Simulation summary

r²SCANh run on HgZn2CdS4 (Pm) (remark: doubtful: it includes the strain energy of another functional's geometry) finished: energy of mixing from HgZn3S4 and HgCd3S4 in the Amm2 structure = 18.39 meV/atom